MgCdTe2 [C2/m], (010) surface, 8.4 Å film
functional: DFT-HSE06
computed smallest direct gap: 1.006 eV